1. CdIn₄Se₇ (space group C2/c): PBEsol+D3 (remark: doubtful: it includes the strain energy of another functional's geometry) heat of formation -0.4 eV per atom
2. TaTiCo₄Al₂ (space group P4/mmm): DFT (PBEsol) density of states N(E) averaged over approximately EF ± 0.2 eV 0.564 states/eV per atom, degree of spin polarisation around EF 44.95 %, maximum atom-resolved spin moment 0.769 μ_B, orbital part of the moment on the most strongly magnetic element 0.029 μ_B
3. WTiSn₂Se₈ (space group C2/m): HLE17 computed E_gap 0.0 eV
4. PdPt₂Si₄ (space group R3̄m), -2.4% biaxial strain in (0001), no Poisson relaxation: r2SCAN meta-GGA density of states N(E) averaged over approximately EF ± 0.2 eV 0.297 states/eV per atom, energy difference ΔE with respect to the unstrained lattice 23.31 meV/atom, average in-plane normal stress (+ tensile, − compressive) -10.31 GPa
5. Ba2AlTaO6 (space group Fm-3m): B3LYP computed smallest direct gap 5.547 eV
6. LaB6 (space group Pm-3m): HSE06 hybrid DFT density of states N(E) averaged over approximately EF ± 0.4 eV 0.112 states/eV per atom
7. CoCu5Ni2 (space group I4/mmm): r2SCAN meta-GGA aggregate shear-wave velocity VS 2.679 km s⁻¹, Debye temperature (elastic) 399.8 K
8. PbHg₃S₄ (space group P4̄3m): DFT (PBEsol) heat of formation -0.2 eV per atom